Simulation summary

hexagonal BaPt5 (P6/mmm, hexagonal) was studied in PBEsol with spin–orbit coupling, where its plasma energy equals 3.7 eV, its root mean square Fermi speed equals 0.46 ×10⁶ m/s, its coupling weighted logarithmic mean phonon energy equals 10 meV, its coupling weighted root mean square phonon energy equals 12 meV, its lambda times mean square phonon energy equals 40 meV² and its phonon energy below which half of lambda lies equals 10 meV.
hexagonal YbCuSb (P6_3/mmc, hexagonal) was studied in r2SCAN with spin–orbit coupling (remark: The undoped crystal's own electrons and holes change the coefficient by 10 μV/K or more up to 10²¹ per cm³ at 300 K, up to 10²¹ at 600 K and up to 10²¹ at 900 K, and the second set's often at heavier doping and lower temperature too. Those values, of which some even have their sign reversed, hang on the overlap, and on giving electrons and holes the same relaxation time. r2SCAN can close a real gap), where its undoped conductivity over relaxation time (a, 300 K) equals 100 ×10¹⁸ per Ω m s, its undoped conductivity over relaxation time (a, 600 K) equals 150 ×10¹⁸ per Ω m s, its undoped conductivity over relaxation time (a, 900 K) equals 190 ×10¹⁸ per Ω m s, its undoped conductivity over relaxation time (c, 300 K) equals 18 ×10¹⁸ per Ω m s, its undoped conductivity over relaxation time (c, 600 K) equals 29 ×10¹⁸ per Ω m s and its undoped conductivity over relaxation time (c, 900 K) equals 56 ×10¹⁸ per Ω m s.
AlRuO4 (P21/c) was studied in r²SCAN, where its highest phonon frequency equals 799 cm-1, its mean phonon frequency equals 438 cm-1, its Debye temperature of the mean phonon frequency equals 841 K, its widest phonon gap equals 0 cm-1, its zero point energy equals 81.5 meV/atom and its isochoric specific heat at 298 K equals 0.538 J/(g K).
tetragonal HoVO4 (I4_1/a, tetragonal) was studied in r²SCAN, where its vibrational free energy (50 K) equals 72 meV/atom, its vibrational free energy (100 K) equals 70 meV/atom, its vibrational free energy (200 K) equals 62 meV/atom, its vibrational free energy (298 K) equals 46 meV/atom, its vibrational free energy (600 K) equals -38 meV/atom and its vibrational free energy (1000 K) equals -204 meV/atom.
Within r²SCAN, hexagonal YInO3 (P6_3/mmc, hexagonal) is found to have a strongest infrared line of 296 cm-1, a strongest infrared line's intensity of 1932 km/mol, a total infrared intensity of 3673 km/mol and a highest polar longitudinal frequency of 629 cm-1.
Electrons in hexagonal Dy(OH)3 (P63/m) was studied in HSE, where its Seebeck coefficient at 900 K (doping 1e+18 per cm³) equals -564 μV/K, its Seebeck coefficient at 900 K (doping 1e+19 per cm³) equals -367 μV/K, its Seebeck coefficient at 900 K (doping 1e+20 per cm³) equals -181 μV/K and its Seebeck coefficient at 900 K (doping 1e+21 per cm³) equals -52 μV/K.
Within r²SCAN, bixbyite In2O3 (Ia-3, cubic) is found to have a rms displacement along one axis at 298 K (In) of 0.064 Å and a rms displacement along one axis at 298 K (O) of 0.074 Å.
Within HSE06 with spin–orbit coupling, monoclinic Ba2SiTe4 (P2_1/m, monoclinic) is found to have a undoped Seebeck coefficient (best conducting, 900 K) of 337 μV/K, a undoped Seebeck coefficient (second, 900 K) of -640 μV/K and a undoped Seebeck coefficient (third, 900 K) of 567 μV/K.
Within r2SCAN+rVV10, orthorhombic CsFe2S3 (Cmcm, orthorhombic) (at 600 kelvin) is found to have a median speed (heat carriers along the worst direction) of 1.2 km/s and a median lifetime (heat carriers along the worst direction) of 7.1 ps.
orthorhombic Eu2PdH4 (Pnma, orthorhombic) was studied in r²SCAN, where its rms displacement at 298 K (Eu, a) equals 0.100 Å, its rms displacement at 298 K (Eu, b) equals 0.105 Å, its rms displacement at 298 K (Eu, c) equals 0.104 Å, its rms displacement at 298 K (Pd, a) equals 0.102 Å, its rms displacement at 298 K (Pd, b) equals 0.101 Å and its rms displacement at 298 K (Pd, c) equals 0.105 Å.
Within r²SCAN, NaTbGeO4 (Pnma) is found to have a highest polar longitudinal frequency of 854 cm-1.
B2 VRu (at 300 kelvin) was studied in r²SCAN (remark: metallic, and in good metals electrons carry most of the heat; the lattice part leaves out scattering by electrons, so may be too high), where its lattice thermal conductivity equals 16 W/(m K), its isotopically pure lattice thermal conductivity equals 17 W/(m K), its lattice thermal conductivity in 100 nm grains equals 13 W/(m K), its lattice thermal diffusivity equals 5.6 mm²/s, its isochoric heat capacity equals 2.89 MJ/(m³ K) and its heat capacity weighted anharmonic linewidth percent of frequency equals 1.1.
Within r2SCAN+U+rVV10 and HSE06, hexagonal CsVBr3 (P6_3/mmc, hexagonal) is found to have a static dielectric constant of 6.
Within r²SCAN, YbMoO4Cl (P-1) (at 600 K) is found to have a frequency below which heat is carried in 100 nm grains (50%) of 48 cm-1 and a frequency below which heat is carried in 100 nm grains (90%) of 231 cm-1.
Within r2SCAN with spin–orbit coupling, tetragonal Sr2PtTiO6 (I4/m, tetragonal) (remark: The undoped crystal's own electrons and holes change the coefficient by 10 μV/K or more up to 10¹⁸ per cm³ at 900 K, and the second set's often at heavier doping and lower temperature too. Those values hang on the gap, and on giving electrons and holes the same relaxation time. r2SCAN usually makes a gap too narrow. HSE06 gives these bands a gap of 2.48 eV) is found to have a undoped Seebeck coefficient with scattering by density of states (600 K) of -1060 μV/K and a undoped Seebeck coefficient with scattering by density of states (900 K) of -727 μV/K.
Within r2SCAN with spin–orbit coupling, valence-band holes in monoclinic Sm2(CN2)3 (C2/m, monoclinic) is found to have a highest power factor over relaxation time (300 K) of 10 ×10¹⁰ W/(m K² s), a highest power factor over relaxation time (600 K) of 20 ×10¹⁰ W/(m K² s) and a highest power factor over relaxation time (900 K) of 25 ×10¹⁰ W/(m K² s).
Within r²SCAN, brannerite-type CdV2O6 (C2/m) (at 600 K) is found to have a lattice thermal conductivity within one 100 nm grain (a) of 1.7 W/(m K), a lattice thermal conductivity within one 100 nm grain (b) of 3.8 W/(m K) and a lattice thermal conductivity within one 100 nm grain (c) of 1.8 W/(m K).
Within HSE, tetragonal BaNd2PdO5 (P4/mbm, tetragonal) is found to have an electronic permittivity of 4.74, a refractive index of 2.18, a birefringence of 0.081, a reflectance below the gap of 0.137 and an electronic polarisability of 17.9 Å³ per formula unit.
Within r²SCAN, HfFeIrAl (F-43m) is found to have a rms displacement along one axis at 298 K (Hf) of 0.051 Å, a rms displacement along one axis at 298 K (Fe) of 0.059 Å, a rms displacement along one axis at 298 K (Ir) of 0.052 Å and a rms displacement along one axis at 298 K (Al) of 0.065 Å.
Within r2SCAN with spin–orbit coupling, holes in Mo2SeS3 (P3m1) (remark: The undoped crystal's own electrons and holes change the coefficient by 10 μV/K or more up to 10¹⁹ per cm³ at 900 K, and the second set's often at heavier doping and lower temperature too. Those values hang on the gap, and on giving electrons and holes the same relaxation time. r2SCAN usually makes a gap too narrow. HSE06 gives these bands a gap of 1.16 eV) is found to have a highest power factor over relaxation time (300 K) of 3.6 ×10¹⁰ W/(m K² s), a highest power factor over relaxation time (600 K) of 8.4 ×10¹⁰ W/(m K² s) and a highest power factor over relaxation time (900 K) of 19 ×10¹⁰ W/(m K² s).
Within r²SCAN, tetragonal ErSF (P4/nmm, tetragonal) is found to have an isochoric specific heat at 298 K of 0.307 J/(g K).
Within r²SCAN, tetragonal Al2CS (I-42d, tetragonal) is found to have a mean longitudinal polar phonon of 73 meV.
Within r2SCAN+rVV10, orthorhombic K3LuSb2 (Ibam, orthorhombic) is found to have a mean phonon frequency (K) of 94 cm-1, a mean phonon frequency (Lu) of 97 cm-1 and a mean phonon frequency (Sb) of 92 cm-1.
Conduction electrons in tetragonal Y2Hf2O5Se2 (I4/mmm, tetragonal) was studied in r2SCAN with spin–orbit coupling, where its Seebeck coefficient at 300 K (doping 1e+18 per cm³) equals -558 μV/K, its Seebeck coefficient at 300 K (doping 1e+19 per cm³) equals -361 μV/K, its Seebeck coefficient at 300 K (doping 1e+20 per cm³) equals -178 μV/K and its Seebeck coefficient at 300 K (doping 1e+21 per cm³) equals -36 μV/K.
Within r²SCAN, cubic IrSn2 (Fm-3m, cubic) (remark: without LO-TO splitting) is found to have a highest zone-center phonon of 144 cm⁻¹.
tetragonal Pr2O2Te (I4/mmm, tetragonal) was studied in r²SCAN, where its rms displacement along one axis at 298 K (Pr) equals 0.076 Å, its rms displacement along one axis at 298 K (O) equals 0.083 Å and its rms displacement along one axis at 298 K (Te) equals 0.104 Å.
cubic TaRu3 (Pm-3m, cubic) was studied in r²SCAN, where its phonon-limited resistivity at 300 K equals 13 μΩ cm.
K2SrTa2O7 (I4/mmm) was studied in r²SCAN, where its nearest neighbours (Ta–O) equals 1.85 Å, its nearest neighbours (K–O) equals 2.72 Å and its nearest neighbours (Sr–O) equals 2.76 Å.
Within r²SCAN, rhombohedral MgZnO2 (R-3m, rhombohedral) (at 300 kelvin) is found to have a lattice thermal conductivity of 11 W/(m K), an isotopically pure lattice thermal conductivity of 12 W/(m K), a lattice thermal conductivity in 100 nm grains of 8.1 W/(m K), a lattice thermal diffusivity of 3.3 mm²/s, an isochoric heat capacity of 3.47 MJ/(m³ K) and a heat capacity weighted anharmonic linewidth percent of frequency of 2.8.
Within r²SCAN, rhombohedral Sr3ScRhO6 (R-3c, rhombohedral) is found to have a rms displacement at 298 K (O, c) of 0.074 Å and a rms displacement at 298 K (O, perpendicular to c) of 0.082 Å.
monoclinic CsCrV2O7 (P2/c, monoclinic) was studied in r2SCAN+U, where its rms displacement along one axis at 0 K (Cs) equals 0.045 Å, its rms displacement along one axis at 0 K (Cr) equals 0.037 Å, its rms displacement along one axis at 0 K (V) equals 0.039 Å and its rms displacement along one axis at 0 K (O) equals 0.057 Å.
Valence-band holes in hexagonal BaGeSi3O9 (P-6c2, hexagonal) was studied in r2SCAN with spin–orbit coupling, where its Seebeck coefficient at 900 K (doping 1e+18 per cm³) equals 796 μV/K, its Seebeck coefficient at 900 K (doping 1e+19 per cm³) equals 598 μV/K, its Seebeck coefficient at 900 K (doping 1e+20 per cm³) equals 400 μV/K and its Seebeck coefficient at 900 K (doping 1e+21 per cm³) equals 203 μV/K.